Formula & Space group & Case & Theory & Theoretical E_g [eV] \\
\hline
Tl2NiNaF6 & I4/mmm, no. 139 & - & HSE06 & 1.47 \\
Th3P4-type La3Te4 & - & +2% [110] uniaxial strain, lateral dimensions fixed & HSE06 & 0.00 \\
Al2SnCo & Cmcm, no. 63 & - & HSE06 & 0.00 \\
CaS2 & C2/c & - & evGW0@r2SCAN & 3.23 \\
AuLaCa2Se4 & Cmmm, no. 65 & - & PBEsol & 0.68 \\
C36H32O4 & P-1, no. 2 & at p = 1 GPa & PBEsol0 & 4.91 \\
Rb2ScSbTe4 & P2/m & - & DD-r2SCANH & 1.78 \\
C4N5S3 & P-1 & +2% biaxial strain in the (100) plane, other dimensions held & rVV10 & 0.00 \\